First-principles data

Within DFT (r2SCAN), the (010) surface of BiHgCs (Cmcm) is found to have a γ_surf of 0.16 J m⁻².